[DFT-HSE06] diamond-cubic germanium, N–vacancy pair, net spin 1 μB at charge -2 and 0 μB at charge -3 (remark: depends on the cell's size): ΔQ (-2/-3) = 2.73 amu^½ Å, maximum atomic displacement between charge states -2 and -3 = 0.13 angstrom
[RPBE on rescaled PBEsol geometries] Cu [Fm-3m], solute Si on the (100) surface, unreconstructed, with the step along [011], on the vicinal (9 -1 1) surface with terraces 11.4 Å wide, one Si per 7.6 Å of step (remark: not checked against measurements): step binding energy (most stable step site vs. most stable terrace site, positive if the step is favored) = 0.11 eV, change in step energy per unit length on moving Si from the terrace to the step = -14 meV/Å, log₁₀(θ_step/θ_terrace) for the most favorable step and terrace sites in the dilute Boltzmann limit at 25 °C = 1.9, log₁₀(θ_step/θ_terrace) for the most favorable step and terrace sites in the dilute Boltzmann limit at 200 °C = 1.2, log₁₀(θ_step/θ_terrace) for the most favorable step and terrace sites in the dilute Boltzmann limit at 400 °C = 0.8
[HSE06 on r2SCAN geometries] non-crystalline In–Ga–Zn oxide with [In]:[Ga]:[Zn] = 4:2:3, O atom (bonded to 2 In and 2 Zn; 2.68 Å from the defect) at an O vacancy (charge +2; the missing O was bonded to 2 In and 1 Ga; nearest metals In at 2.3 Å, In at 2.3 Å, Ga at 2.4 Å, Zn at 2.6 Å and Zn at 3.4 Å) (remark: such values missed their lab check; a learned potential made the glass; the sign means little, as η is near 1): ¹⁷O quadrupole coupling constant (C_Q) = -3.04 MHz
[PBEsol (partly with r2SCAN force constants) + T-matrix and Boltzmann transport] wurtzite gallium mononitride, B-for-Ga substitution, neutral, 1e20 defects/cm³, averaged over directions (remark: the same calculation in r2SCAN missed its lab check; from a small supercell, whose images affect the defect strongly): lattice thermal conductivity κL at 200 K = 229 W m⁻¹ K⁻¹, lattice thermal conductivity κL at 400 K = 109 W m⁻¹ K⁻¹, lattice thermal conductivity κL at 600 K = 73.2 W m⁻¹ K⁻¹
[ωB97M-V with measured sublimation enthalpies] the reaction Ir(cod)Cp(g) + 26 H2O(g) → Ir(s) + 13 CO2(g) + 69/2 H2(g), cod: 1,5-cyclooctadiene (remark: this method missed its lab check): enthalpy change of the reaction at 298 K = 10.71 eV
[DFT-PBEsol] Ge-doped wurtzite Al₀.₇₅Sc₀.₂₅N with Ge on 12.5% of cation sites and charge-compensating vacancies on 4.17% of cation sites, stress-free, one quasi-random Al28Sc12Ge6N48 cell, single domain (remark: the same calculation in r2SCAN+rVV10 missed its lab check): piezoelectric coefficient d33 = 15.8 pm/V, piezoelectric coefficient d31 = -5.1 pm/V, piezoelectric coefficient d15 = -3.2 pm/V, film piezoelectric modulus d33,f under substrate clamping, along c = 10.77 pm/V
[r2SCAN with semicore states] amorphous In-Zn oxide (In:Zn = 1:1), O atom (bonded to 3 In and 1 Zn at 1.90 to 2.32 Å), defect-free, quenched sample 4 (remark: such values missed their lab check; a learned potential made the glass): ¹⁷O quadrupole coupling constant (C_Q) = -2.68 MHz
[r2SCAN ΔSCF on r2SCAN+rVV10 geometries] bare CoSi2(111), ending in a Si-Co-Si trilayer, N atom (bonded to 2 C and Sn) of intact adsorbed Sn(NMe2)4, coverage 0.91 per nm² (remark: not checked against measurements; partly dissociated, with a bond stretched by over 18%; at best metastable, as a reacted form is lower): initial-state contribution to the N 1s core-level shift relative to N bonded to 2 C and Sn in gas-phase Sn(NMe2)4, after adding the work function of the adsorbate-free surface = 1.85 eV
[DFT (LDA)] polar orthorhombic (Pca21) ZrO2 with Si on 6.25% of the cation sites and uncompensated vacancies on 1.56% of the O sites, stress-free, one quasi-random Zr30Si2O63 cell, single domain, axis 1 the long one and 3 along the polarization as counted from fluorite (remark: not checked against measurements): piezoelectric coefficient d33 = -3.6 pm/V, piezoelectric coefficient d31 = -0.8 pm/V, piezoelectric coefficient d32 = -1.8 pm/V, piezoelectric coefficient d15 = -1.4 pm/V, piezoelectric coefficient d24 = 13.3 pm/V, film piezoelectric modulus d33,f under substrate clamping, along c = -4.53 pm/V
[DFT-HSE06] alpha-quartz silicon(IV) oxide, As-for-Si substitution: closest arsenic–oxygen distance, charge state +1 = 1.66 angstrom, displacement of As from the lattice site in charge state +1 = 0.01 angstrom, closest arsenic–oxygen distance, charge state -1 = 1.81 angstrom, displacement of As from the lattice site in charge state -1 = 0.47 angstrom
[r2SCAN+rVV10] La in place of Hf at the 180° domain wall on (100) in polar orthorhombic (Pca21) HfO2, with the tetragonal pattern kept and the polar layers in register, charge -1, defect at (0.5, 0, 0.5) of the non-polar parent's cell, one defect per 51 Å² of wall (remark: not checked against measurements; uncorrected for its images' field, which can attract the wall): abs(ΔE) between the two domains = 0.004 eV
[DFT-HSE06] diamond cubic elemental silicon [Fd3̄m], Zn at an interstitial site (remark: a lower state may be missing; a less sure level; may be too deep; this method missed its lab check): (+/0) CTL above the VBM = 0.72 eV, (+/0) CTL below the CBM = 0.42 eV
[r2SCAN+rVV10] rearranged OH-terminated amorphous InGaZnO₄ after adsorption of 5.2 HCl/nm², reaction HCl(g) → HCl(surface, split or whole), 1.16 nm² cell (remark: not checked against measurements; a rebuilt layer, which a real surface needn't reach; one patch of a glass that a learned potential made): integral reaction energy at this coverage, averaged from zero coverage = -1.53 eV, mean reaction energy between 3.4 nm⁻² and this coverage = -1.17 eV
[r2SCAN+rVV10 with PBEsol's Born charges and ε∞] orthorhombic Ba₃Ti₂O₇ [Fmm2] (remark: this method missed its lab check; functionals disagree over twofold along one direction; functionals disagree on how polar it is; the cell is polar, so this may be a frozen ferroelectric's response): εs (at 0 K) = 47.5
[DFT-PBEsol] monoclinic (P21/c) ZrO₂ with Ga on 12.5% of cation sites and F on 6.25% of anion sites, stress-free, one quasi-random Zr28Ga4O60F4 cell: mean static k value at fixed strain = 19.8, lowest principal static κ at fixed strain = 17.5, intermediate principal static dielectric constant (strain-clamped) = 20.5, ε_max^S (static, largest principal value) = 21.2
[harmonic transition-state theory on rev-vdW-DF2] elementary step CH₃C(C)CHC(CH₃)CHO* + * → CH₃C(C)CHC(CH₃)CO* + H* on Ru(0001) (remark: this method missed its lab check on barriers): base-10 logarithm of the forward reaction rate constant in s⁻¹ at 200 °C = 12.8, base-10 logarithm of the forward reaction rate constant in s⁻¹ at 300 °C = 12.8, base-10 logarithm of the forward reaction rate constant in s⁻¹ at 400 °C = 12.9, base-10 logarithm of the per-site reverse rate constant in s⁻¹ at 300 °C and unit coverages = 5.8
[TASK on r2SCAN geometries] InGaZnO4 (R3m) with W on 25% of the Ga sites (3.1×10²¹ cm⁻³), crystal with Ga and Zn in separate layers, periodic array of neutral dopants, at the undoped r2SCAN lattice, site symmetry m, no spin-orbit coupling (remark: not checked against measurements; another form is close in energy, and other methods may prefer it; one dopant per cell can't show mixed charge states; dopant states pin the Fermi level, so the carrier count is an estimate): number of conduction electrons per impurity atom = 0.16
[r2SCAN+rVV10//rev-vdW-DF2] the reaction Rh(acac)(CO)2* → Rh(CH3C(O)CHC(CH2)O)(CO)2* + H* on Rh(111) precovered with 1.3 acac per nm², 1.57 nm² cell, acac: acetylacetonate (remark: the same calculation in rev-vdW-DF2 missed its lab check on clean surfaces' barriers; the slab's lower magnetic state isn't used): reaction barrier measured from the adsorbed reactant = 0.44 eV, ETS relative to the gas-phase reactant = -3.45 eV, ΔΔE_TS (covered − clean, each vs. gas phase) = 0.17 eV
[rev-vdW-DF2] Langmuir–Hinshelwood reaction between Mo(NH₂)Br* and H* giving Mo(NH₂)* and HBr* on Mo/N-terminated beta-Mo₂N(001) (remark: this method puts whole depositions too far uphill; the program warned about an electronic state): ΔEr (each adsorbed species calculated separately) = 2.65 eV
[DFT (LDA)] anatase TiO2 with 1 Ba for Ti and 1 O vacancy in 16 formula units, lowest arrangement found, stress-free, space group Pm, the ideal anatase cell's axes a ≤ b, single domain at 0 K and fixed strain (remark: the same calculation in r2SCAN+rVV10 missed its lab check; the anatase cell is partly reconstructed; a very soft mode makes the permittivity uncertain along one axis; functionals disagree on whether it's polar; the cell is polar, so this may be a frozen ferroelectric's response): min. principal dielectric constant (static) = 25.2, intermediate principal component of the diagonalized static dielectric tensor = 46.9, largest principal zero-frequency dielectric constant = 131
[PBEsol on HSE06 geometries] tetragonal HfSiO₄ (hafnium(IV) silicate) [I4₁/amd], Hf-site vacancy, charge -1, spin 1/2, about C1 symmetry, nucleus: Hf with 8 O at 2.10 to 2.26 Å, 4.55 Å from the atom with the most spin (remark: this charge is never the stable one; the isotropic part lacks core polarization): A_iso(¹⁷⁷Hf) = -1.33 MHz, dipolar ¹⁷⁷Hf hyperfine coupling constant T (A∥ = a_iso + 2T) = 0.15 MHz
[scalar-relativistic PBE0] an isolated pair of neutral H and Os atoms, lowest electronic state found, head-on collision, by centre-of-mass energy (remark: not checked against measurements): r_min at 300 eV = 0.3721 angstrom, r_min at 1000 eV = 0.2238 angstrom, r_min at 3000 eV = 0.1301 angstrom
[DFT-r2SCAN] complex of one oxygen vacancy and 2 fluorine atoms near the a-HfO₂/a-In₂O₃ interface, 2.0 Å into the amorphous HfO2 from interface 1 (remark: one site in one model; a lower structure may be missing; not checked against measurements): E_bind (>0 if bound) with respect to 2 separate F_i at 5.1 Å inside a-HfO₂, EF at the a-In₂O₃ valence-band maximum = 3.54 eV, Eb (positive = bound) vs. 2 isolated interstitial F atoms 5.1 Å into a-HfO₂, EF at midgap of a-In₂O₃ = 3.28 eV, EB (bound if positive) relative to 2 separate interstitial F atoms at 5.1 Å in a-HfO₂, for EF = E_CBM(a-In₂O₃) = 3.28 eV
[LAK on r2SCAN geometries] 3C-SiC (space group F-43m) doped with 3.0×10²¹ cm⁻³ Al occupying 6.25% of the C sites, periodic array of neutral dopants, at the undoped r2SCAN lattice, no spin-orbit coupling (remark: not checked against measurements; its carriers are neither clearly free nor bound; the conduction band edge is ill-defined): shift upon doping of the lowest component of the split minority-spin CBM = -0.407 eV, spectral weight of the lowest minority-spin CBM-derived level = 27 %, doping-induced conduction-band-edge shift ΔEc for the second-lowest split component (minority spin) = 0.155 eV, spectral weight of the next-to-lowest minority-spin level formed by the splitting of the bottom of the conduction band = 66 %